First-principles data

When In_B in cubic BAs (1 × 10²⁰ neutral defects per cubic centimeter) is calculated with r2SCAN + T-matrix and Boltzmann transport (remark: this method missed its lab check), the relative reduction in κph (300 K) is 91 % and the additional thermal resistivity at 300 K is 6.9 m K/kW. When In_C in 4H-SiC (hexagonal C position in the 4H lattice, charge q = +2, 3 unpaired e⁻, free-carrier scattering omitted, defects at 1E20/cm3, directional avg.) is calculated with r2SCAN + T-matrix and Boltzmann transport (remark: this method missed its lab check on dopants that give free carriers; the defect's scattering is probably a little low; leaves out scattering by the defect's spin or reorientation), the relative reduction in κph (300 K) is 67 % and the additional thermal resistivity at 300 K is 4.6 m K/kW. We ran r2SCAN + T-matrix and Boltzmann transport on N_Ge in α-Ge (charge state -1, free-carrier scattering neglected, defect concentration 1 × 10²⁰ cm⁻³) (remark: this method missed its lab check on dopants that give free carriers; sensitive to a small gap between the defect's levels) and found that its relative reduction in κph (300 K) is 30 % and its additional thermal resistivity at 300 K is 7.2 m K/kW. We ran PBEsol (partly with r2SCAN force constants) + T-matrix and Boltzmann transport on W_In in ZB InP (defect conc. 1E20/cm3, q = +1, 2 unpaired e⁻, excl. free-carrier scattering) (remark: the same calculation in r2SCAN missed its lab check on dopants that give free carriers; the defect's scattering is probably a little low; leaves out scattering by the defect's spin or reorientation) and found that its relative reduction in κph (300 K) is 48 % and its additional thermal resistivity at 300 K is 18 m K/kW. When B on Al's site in zinc-blende AlP (space group F-43m) (neutral, 1e20 defects/cm³) is calculated with HSE06 (partly with r2SCAN force constants) + T-matrix and Boltzmann transport (remark: the same calculation in r2SCAN missed its lab check), the relative reduction in κph (300 K) is 34 % and the additional thermal resistivity at 300 K is 4.9 m K/kW. When Sb_Si in beta-Si3N4 (charge state +1, free-carrier scattering neglected, defect concentration 1 × 10²⁰ cm⁻³, directionally averaged) is calculated with r2SCAN + T-matrix and Boltzmann transport (remark: this method missed its lab check on dopants that give free carriers; the defect's scattering is probably a little low; may not be converged in the phonon mesh; this method makes the pure crystal's conductivity far too high; a defect's relative effect may be much too large), the relative reduction in κph (300 K) is 65 %. We ran r2SCAN + T-matrix and Boltzmann transport on Sb_In in c-In2O3 (In(S6) site, q = +2, without phonon-carrier scattering, n_def = 1e20 cm⁻³) (remark: this method missed its lab check on dopants that give free carriers; the defect's scattering is probably a little low) and found that its relative reduction in κph (300 K) is 4.5 % and its additional thermal resistivity at 300 K is 3.5 m K/kW. When Ni_C in cubic diamond (C) (defect conc. 1E20/cm3, q = -1, 3 unpaired e⁻, excl. free-carrier scattering) is calculated with PBEsol (partly with r2SCAN force constants) + T-matrix and Boltzmann transport (remark: the same calculation in r2SCAN missed its lab check on dopants that give free carriers; leaves out scattering by the defect's spin or reorientation; from a small supercell, whose images affect the defect strongly), the relative reduction in κph (300 K) is 74 % and the additional thermal resistivity at 300 K is 1.2 m K/kW.